When carbon at an interstitial site near the interface of nitrided SiO2 with the polar basal faces of 4H-SiC (1.2 Å into the amorphous SiO2 from interface 1, the Si face, (0001), of 4H-SiC against nitrided SiO2, bonded to 1 C + 1 H at charge +2, bonded to 1 C + 1 H + 2 Si at charge -2, Fermi level at the VBM of 4H-SiC, against graphite) is calculated with HSE06 hybrid DFT (remark: one site in one model; the defect moves or rebonds away from this site; not checked against measurements), the formation energy (q = +1) is -0.22 eV, the formation energy (q = 0) is 0.66 eV, the formation energy (q = -1) is 3.82 eV and the formation energy (q = -2) is 6.91 eV.
We ran harmonic transition-state theory on RPBE//rev-vdW-DF2 on hfac* + CH3OH* → Hhfac* + CH3O* on Rh(100) (Hhfac: hexafluoroacetylacetone (enol), hfac: hexafluoroacetylacetonate) and found that its log10(k_rev/s⁻¹) at 300 °C, per site at unit coverages is 10.1.
When the etch step *Ni + *I → NiI(g) (the Ni is an adatom, and takes I from the terrace) on Ni(111) with 1.2 I per nm² on its terrace (0.83 nm² cell) is calculated with r2SCAN+rVV10 (remark: not checked against measurements), the activation energy E_a is 0.11 eV and the barrier for the reverse step, starting from the adsorbed products is 0.05 eV.
We ran PBE0-D3(BJ)/SMD//B3LYP-D4 on the aqueous cleavage of the Ga-O bond of Ga(OH)2(H2O)-OSn(OH)3 (a cluster model of an oxide of In, Ga, Zn or Sn, such as IGZO or ITO) by acid hydrolysis with H3O⁺ (3 further explicit waters, etchant at 1 mol/L, hydrolysis) (remark: this method missed its lab check; a structure keeps a stray imaginary mode; includes the metal's uptake of water; the metal may hold too few waters; forms with a further bridge, which can be much lower, were left out) and found that its Gibbs energy change ΔG for forming the prereaction complex from the separated reactants at 25 °C is -62.4 kJ/mol.
When an extra Na atom in amorphous NbN (relaxed from the largest voids, mean over sites) is calculated with RPBE on r2SCAN geometries (remark: not checked against measurements; a learned potential made the glass; an estimate, as the glass settled further at some sites; the glass settled further at some sites), the insertion energy relative to bulk Na is 1.26 eV.
When In_B in cubic BAs (space group F-43m) (neutral) is calculated with PBEsol (partly with r2SCAN force constants) + T-matrix (remark: not checked against measurements; from a small supercell, whose images affect the defect strongly), the frequency of the lowest phonon-scattering resonance, sharp or broad, determined from scattering phase shifts is 2.7 THz.
We ran HSE06-D3(BJ)//r2SCAN+rVV10 on the etch step (*N)2(*NH)SiF + HF(g) + NH3(g) → (*N)2SiF2 + *NH2 + NH3(g) (HF breaking the Si-N back bond (to *NH), with NH3 as the proton's relay) on a-Si3N4 surface model with 4.3 NH2 sites and 4.3 NH sites per nm² (at the Si that starts bonded to F at 1.61, N at 1.70, N at 1.78 and N at 1.82 Å, whose 1.70 Å bond breaks, 1.16 nm² cell) (remark: one patch of a glass that a learned potential made; one site of one small amorphous model; the surface is metastable, as it has a lower form) and found that its theoretical E_g of the thin slab before reaction, surface states included is 4.55 eV, its position of the slab's highest filled level prior to reaction, with the vacuum level set to zero is -5.40 eV and its lowest unoccupied level of the slab relative to the vacuum level before reaction is -0.85 eV.
We ran HSE06 on r2SCAN geometries on an O atom (bonded to 4 In; 3.75 Å from the defect) at interstitial H (charge -1; as H on metal; nearest metals In at 2.1 Å, In at 2.2 Å, In at 2.4 Å, In at 2.5 Å and In at 3.2 Å) in amorphous In2O3 (remark: such values missed their lab check; a learned potential made the glass; usually not the lowest form at this charge; includes a lasting rearrangement of the glass) and found that its ¹⁷O C_Q is -1.66 MHz.
We ran TASK on r2SCAN geometries on the F-43m ZnSe host with iodine incorporated at 3.12% of the selenium lattice positions (6.9×10²⁰ cm⁻³) (periodic array of neutral dopants, at the undoped r2SCAN lattice, no spin-orbit coupling) (remark: the same calculation in HSE06 missed its lab check; the sampled k-points may miss some valleys) and found that its optical band gap widening (undoped host, same electron concentration, jellium background) is 1.122 eV, its optical mass m_opt with the donors replaced by host atoms and jellium at the same free-electron count is 0.409 mₑ and its unscreened plasma frequency of the undoped host with the same number of electrons in a jellium background is 1.52 eV.
We ran r2SCAN on PBEsol geometries on amorphous Ru35W65 (melt-quenched) (remark: one sample is partly crystalline; a learned potential made the glass) and found that its approximate fractional Ru character of the projected DOS at ε_F is 40 % and its approximate fractional W character of the projected DOS at ε_F is 60 %.
When the (Li_Ga–S_N) defect complex in α-GaN (charge -1, atom: Ga with 3 N at 1.92 to 1.93 Å and 1 S at 2.22 Å, 2.2 Å from the defect) is calculated with r2SCAN meta-GGA, the ground-state Bader charge of Ga is 1.54 e and the Ga Bader charge variation ΔQ with respect to the perfect lattice is -0.07 e.
We ran optB88-vdW//rev-vdW-DF2 on CuI on the θ-CuAl2(101) surface terminated by Al and Cu (remark: the same calculation in rev-vdW-DF2 missed its lab check on binding energies) and found that its harmonic ΔG_ads at 200 °C, 10 Pa is -2.03 eV, its harmonic ΔG_ads at 300 °C, 10 Pa is -1.79 eV and its harmonic ΔG_ads at 400 °C, 10 Pa is -1.55 eV.